Simulation summary

Ta₁₂FeOs₃ [I4/mmm, #139]; r2SCAN; theoretical density 17.25 g/cc; mean nearest-neighbour (NN) spacing 2.770 Å; lattice parameter along the a axis 6.396 Å; c 13.17 Å; mean distance between the iron site and the 8 closest atoms 2.744 Å
La₂S₂HF [Pmma, #51]; HSE06; theoretical density 5.332 g/cc; mean nearest-neighbour (NN) spacing 2.593 Å